## (1 1 2) GaAlP$_{2}$ surface (P-4m2), GaAlP$_{2}$-terminated, with GaAlP$_{2}$ beneath, from the bulk band edges
r2SCAN meta-GGA results
CBM depth below vacuum: 3.9 eV